{"compound": "Hf₃V₂C₃N₂", "space_group": "I4/mmm", "method": "HSE", "cell volume per atom [Å3/atom]": 10.8}
{"compound": "AgCu₂AsSe₄", "space_group": "P4̄2m", "method": "GGA-PBEsol", "cell volume per atom [Å3/atom]": 19.9}
{"compound": "intermetallic Mg₆GaAl", "space_group": "P4/mmm", "method": "r²SCAN", "cell volume per atom [Å3/atom]": 20.3}
{"compound": "AgLiWO₄ (silver lithium tungsten oxide)", "space_group": "C2", "system": "I-4 order", "method": "GGA-PBEsol", "cell volume per atom [Å3/atom]": 15.6}